DFT results

With r2SCAN with HSE06 band edges, we obtain for antisite Si on the S sublattice (SiS) in Ag2BeSiS4 (space group I-4) (in the growth limit that most favours this defect) (remark: further charges may be stable) an E_f(q = -2, EF = E_VBM) of 8.99 eV.
With r2SCAN+rVV10, we obtain for HfGe2F8 (100) (space group C2/m) (outermost layer Ge, subsurface 3 F) a change in distance of the outermost Ge atoms from the slab midplane on relaxation of -0.05 Å.
With DFT-r2SCAN, we obtain for NiIrF6 (10-12) (space group P-31c) (outermost layer 2 F, subsurface 2 F, from the bulk band edges) an electron affinity of 7.0 eV.
With r2SCAN+rVV10 with HSE06 band edges, we obtain for an Al dopant on a Si site (AlSi) in Na2SiO2(OH)2·4H2O (space group P-1) (in the growth limit that most favours this defect) (remark: further charges may be stable) a defect formation energy at mid-gap of 0.99 eV.
With DD-RSH-CAM, we obtain for interstitial O in alpha-quartz GeO2 (space group P3121) (remark: further charges may be stable) a (3+/2+) CTL above the VBM of 0.87 eV, a (3+/2+) CTL below the CBM of 7.05 eV, a (2+/0) CTL above the VBM of 3.53 eV, a (2+/0) CTL below the CBM of 4.40 eV, a (0/-) CTL above the VBM of 5.54 eV and a (0/-) CTL below the CBM of 2.39 eV.
With DFT-HSE06, we obtain for YCu2O4 (11-1) (space group C2/c) (outermost layer O, subsurface YO, from the bulk band edges) an electron affinity of 4.4 eV.
With DFT-HSE06, we obtain for dolomite-type SrSn(BO3)2 (10-14) (outermost layer O, subsurface O and B, from the bulk band edges) an electron affinity of 2.1 eV.
Calculations on a Cd-site vacancy (VCd) in ordered Hg0.125Cd0.875Te (space group F-43m) (24g site at (0.0, 0.25, 0.25)) with r2SCAN+rVV10 with HSE06 band edges yield a (0/2-) CTL above the VBM of 0.44 eV and a (0/2-) CTL below the CBM of 0.84 eV.
With DFT-HSE06, we obtain for Ga2SiTe (110) (space group I-42d) (outermost layer Ga, subsurface SiTe, from the bulk band edges) an IP of 5.1 eV.
With r2SCAN+rVV10, we obtain for Ga2GeTe (110) (space group I-42d) (outermost layer Ga, subsurface GeTe) an isotropic surface stress f (tensile positive) of 0.6 N/m.
With DFT-r2SCAN, we obtain for the (10-11) surface of Ta5Al3C (space group P63/mcm) (ending in half a plane of TaAl over TaAl and TaAl and, on the other side, ending in half a plane of TaAl over Ta2C) a mean surface energy γ of 2.71 J m⁻² and a mean direction-averaged surface stress (tensile positive) of 2.4 N/m.
With DFT-r2SCAN, we obtain for the (100) surface of La3CrN5 (space group I4/mcm) (ending in La over 2 N, from the bulk band edges) (remark: The ionisation energy lies outside the usual range, so it may be wrong) an electron affinity of 1.0 eV.
With r2SCAN+rVV10, we obtain for the (112) surface of CaBiS2F (space group P4/nmm) (ending in S (out of CaS) over Bi, half a plane of F, S, Ca (out of CaS) and CaS, from the bulk band edges) an electron affinity of 4.1 eV.
Calculations on a Sr-site vacancy (VSr) in SrAl2S4 (space group Fddd) (8b site (0.12, 0.12, 0.62)) with DFT-HSE06 yield a (0/2-) CTL above the VBM of 1.25 eV and a (0/2-) CTL below the CBM of 3.56 eV.
With r2SCAN with HSE06 band edges, we obtain for an O dopant on a N site (ON) in BaZrN2 (space group P4/nmm) (2c site (0.25, 0.25, 0.68), most favorable growth conditions for this defect) a defect formation energy at mid-gap of -0.85 eV.
Calculations on Zn(NO3)2·2H2O (space group P2_1/c) with r2SCAN+rVV10 yield a layer exfoliation energy of 32.0 meV Å⁻², an energy cost per atom of exfoliating a layer of 53 meV atom⁻¹, an E_exf (unrelaxed layer) of 41.4 meV Å⁻² and a monolayer E_vac − E_VBM of 7.60 eV.
Calculations on a single tantalum impurity atom in delta-AuSn with DFT-r2SCAN (remark: it replaces Au) yield a dissolution energy at saturation of 1.32 eV and a volume change ΔV of -0.8 Å³ per solute atom.
Calculations on B vacancy in Pb2(BO3)Br (space group P321) (in the growth that favours it most) with r2SCAN with HSE06 band edges (remark: further charges may be stable) yield a defect formation energy at mid-gap of 2.44 eV.
Calculations on S on As's site next to Te on As's site in zinc-blende GaAs (space group F-43m) with DFT-r2SCAN (remark: the host may rearrange around S_As–Te_As(0)) yield a (2+/0) CTL above the VBM of 0.97 eV.
Calculations on a random alloy of Cu2Hg0.5Mn0.5SnS4 (space group I-42m) with DFT-r2SCAN yield a mixing enthalpy of 1.5 meV atom⁻¹, a mixing enthalpy interaction parameter of 0.047 eV per shared site, a net magnetic spin moment μ_spin of 0.00 Bohr magnetons per atom, a mass per unit volume of 5.01 g/cm3 and a relative excess volume V^E/V_Vegard of -0.1 %.
With r2SCAN+rVV10, we obtain for ReSeS (space group P-1) a layer exfoliation energy of 21.2 meV Å⁻², an energy cost per atom of exfoliating a layer of 67 meV atom⁻¹ and a monolayer E_vac − E_VBM of 5.73 eV.
With DFT-r2SCAN, we obtain for ScNiP (210) (space group Pnma) (outermost layer P, subsurface Sc) a work function of 3.8 eV.
Calculations on Ba8AgN2 (001) (space group C2/m) (outermost layer a half layer of Ag, subsurface 3 Ba) with r2SCAN+rVV10 yield an isotropic surface stress f (tensile positive) of 0.0 N/m.
With r2SCAN with HSE06 band edges, we obtain for antisite Te on the Sc sublattice (TeSc) in Sc6TeO12 (space group R-3) (remark: further charges may be stable) a (3+/+) CTL above the VBM of 2.11 eV and a (3+/+) CTL below the CBM of 3.29 eV.
Calculations on F on O's site in Ca9CdO10 (space group C2/m) (site 8j at 0.25 0.1 0.25, in the growth that favours it most) with r2SCAN with HSE06 band edges yield an E_f(q = +1, EF = E_VBM) of -2.00 eV and an E_f(q = -1, EF = E_VBM) of 6.81 eV.
Calculations on an Al self-interstitial (Al_i) in alpha-AgAlO2 with r2SCAN with HSE06 band edges (remark: further charges may be stable) yield a no. of unpaired e⁻ (charge +3) of 0.00, a no. of unpaired e⁻ (charge +2) of 1 and a no. of unpaired e⁻ (charge +1) of 0.00.
Calculations on Bi2(SO4)3 (space group C2/c) with DFT-r2SCAN yield a theoretical minimum direct energy gap of 5.07 eV and a theoretical SOC-corrected band gap of 3.91 eV.
With DFT-HSE06, we obtain for MgAl2SiN4 (101) (space group I-42m) (outermost layer a half layer of Mg, subsurface N, from the bulk band edges) an electron affinity of 1.7 eV.
Calculations on an Al self-interstitial (Al_i) in YAG (Y3Al5O12) (space group Ia-3d) with r2SCAN with HSE06 band edges (remark: further charges may be stable) yield a (3+/2+) CTL above the VBM of 5.07 eV, a (3+/2+) CTL below the CBM of 1.18 eV, a (2+/+) CTL above the VBM of 5.38 eV and a (2+/+) CTL below the CBM of 0.88 eV.
Calculations on a self-trapped hole (STH) in ordered AgIn0.5Ga0.5Se2 (space group I-4) with r2SCAN+rVV10 (remark: no self-trapped carrier was found) yield a stabilisation energy of the self-trapped state of 0.00 eV.
With DFT-HSE06, we obtain for the (01-12) surface of Sr3MgPtO6 (space group R-3c) (ending in O over Sr, from the bulk band edges) an electron affinity of 1.0 eV.
With DFT-HSE06, we obtain for diffusion of interstitial Mo in zinc-blende ZnS (neutral charge state) (remark: At the highest saddle the closed shell isn't the lowest electronic state; If the spin changes on the way, to 4 unpaired electrons, the barrier in r2SCAN could be as low as 0.73 eV; If the spin changes on the way, to 4 unpaired electrons, the barrier in HSE06 could be as low as 0.77 eV; If the spin changes on the way, to 2 unpaired electrons, the barrier in r2SCAN in the smaller cell could be as low as 1.20 eV) a barrier to long-range migration in three dimensions of 2.00 eV.